## Ta-substituted InGaZnO4 (R3m, 11.1% of the Zn sublattice, 1.4×10²¹ cm⁻³), layered Ga/Zn ordering, periodically repeated neutral impurities of Cs symmetry, r2SCAN lattice of the pure host crystal, spin-orbit coupling not included
LAK on r2SCAN geometries results
remark: not checked against measurements; another form is close in energy, and other methods may prefer it
doping-induced valence band edge shift (aligned at the host cores): -0.202 eV
unfolded weight at the valence band edge Ev: 65 %
proportion of the VBM wavefunction residing on Ta: 0.3 %
exchange splitting of the valence band maximum (minority minus majority spin): 0.003 eV
dopant-induced CB edge shift (host-core reference): -0.058 eV
retained spectral weight at the conduction band minimum (CBM): 99 %